Computed values

Within r²SCAN+U shifted to the HSE06 gap, Li4MnNi3O16P4 (space group Pm) is found to have an E_onset (direct absorption, α = 1/μm) of 4.29 eV, a computed excess of the optical onset over the energy gap of 0.03 eV, an E_onset (direct absorption, α = 10/μm) of 5.78 eV, a coefficient of direct absorption for 589 nm light of 0.00 per μm and a maximum theoretical PV efficiency for a 0.5-micrometer-thick absorber (direct absorption only) of 0.0 %.